DFT results

We ran r²SCAN on Cu2ScAlO4 (space group C2/m) (-1% uniaxial strain along [010]) and found that its longest center-to-vertex distance in the Cu coordination polyhedron is 1.846 Å and its mean strain normal to the load axis is 0.193 %.

We ran GGA-PBE on Cu2CdSnO4 (space group C2/m) (biaxial ε∥ = +1.5%, (001) plane) and found that its longest center-to-vertex distance in the Cu coordination polyhedron is 1.892 Å and its (001) out-of-plane strain is -1.540 %.

We ran GGA-PBEsol on CuCrHfSe4 (space group P2/m) (uniaxial [001] strain of +2%) and found that its longest center-to-vertex distance in the Cu coordination polyhedron is 2.655 Å and its mean strain normal to the load axis is -0.558 %.

When RuCuAl4 (space group Cmmm) (+1% biaxial strain in the (100) plane) is calculated with DFT-LDA, the longest center-to-vertex distance in the Cu coordination polyhedron is 3.136 Å and the (100) out-of-plane strain is -0.874 %.

When AgCu3Ni2Sn2 (space group Amm2) (at 8 GPa) is calculated with GGA-PBE, the longest center-to-vertex distance in the Cu coordination polyhedron is 2.863 Å and the ΔV/V0 is -5.689 %.

When Au2CuSn3 (space group C2/m) (+1% uniaxial strain along [010]) is calculated with GGA-PBEsol, the longest center-to-vertex distance in the Cu coordination polyhedron is 2.743 Å and the mean strain normal to the load axis is -0.424 %.

When NiCu3 (space group Pmmm) (biaxial ε∥ = -2.4%, (001) plane) is calculated with GGA-PBE, the longest center-to-vertex distance in the Cu coordination polyhedron is 2.667 Å and the (001) out-of-plane strain is 2.523 %.

We ran GGA-PBE on InCu7O4 (space group P2/m) (+1.5% biaxial strain in the (100) plane) and found that its longest center-to-vertex distance in the Cu coordination polyhedron is 1.898 Å and its (100) out-of-plane strain is -2.511 %.

We ran GGA-PBE on CaCu3Zn2 (space group Cmmm) and found that its longest center-to-vertex distance in the Cu coordination polyhedron is 2.586 Å.

We ran r²SCAN on PdCu5Sn2 (space group Pm) (uniaxial [100] strain of -1%) and found that its longest center-to-vertex distance in the Cu coordination polyhedron is 2.898 Å and its mean strain normal to the load axis is 0.341 %.

When In3Cu5O4 (space group Cm) (at 1.5 GPa) is calculated with r²SCAN, the longest center-to-vertex distance in the Cu coordination polyhedron is 1.875 Å and the ΔV/V0 is -1.998 %.

We ran r²SCAN on Ti2CuAl (space group Cmmm) (at 2 GPa) and found that its longest center-to-vertex distance in the Cu coordination polyhedron is 2.877 Å and its ΔV/V0 is -1.516 %.

We ran GGA-PBEsol on Cu4In3AlO8 (space group C2/m) (+0.75% biaxial strain in the (001) plane) and found that its longest center-to-vertex distance in the Cu coordination polyhedron is 1.872 Å and its (001) out-of-plane strain is -0.754 %.

When Ni2CuSn (space group Amm2) (at 4.5 GPa) is calculated with GGA-PBE, the longest center-to-vertex distance in the Cu coordination polyhedron is 2.834 Å and the ΔV/V0 is -2.826 %.

When Au3CuSn4 (space group Pmma) is calculated with GGA-PBEsol, the longest center-to-vertex distance in the Cu coordination polyhedron is 2.730 Å.

When Ag3Cu2NiSn2 (space group Pm) (biaxial ε∥ = -1.5%, (001) plane) is calculated with GGA-PBE, the longest center-to-vertex distance in the Cu coordination polyhedron is 3.119 Å and the (001) out-of-plane strain is 2.178 %.